Calculated properties

r2SCAN+D3(BJ) predicts that Au4S4I3Br (P1) has an enthalpy of formation of -0.20 eV atom⁻¹.
HSE06 predicts that CsCl3 (R-3m) has a calculated density of 1.973 g/cm³, an average nearest-neighbour interatomic distance of 2.588 angstrom, a lattice parameter a of 5.729 angstrom and an average Cs-site bond length (6 nearest neighbors) of 3.544 angstrom.
HISS predicts that BeMg3O4 (I-42m) has a calculated energy band gap of 6.78 eV.
r2SCAN0 predicts that Mg4SSe2Te (P-4m2) ([110] axis strained uniaxially by +0.8%) has a calculated energy band gap of 3.80 eV.
rev-vdW-DF2 gives TaZnGa2 (P4/mmm) a cell volume per atom of 15.5 Å³/atom.
PBEsol gives In2GaAlSb2AsP (Cm) an enthalpy of formation of -0.17 eV atom⁻¹.
HSEsol predicts that Ti4MgCd (Cmmm) has a cell volume per atom of 17.8 Å³/atom.
r2SCAN gives Ag4Si (I-42m) an enthalpy of formation of 0.10 eV atom⁻¹.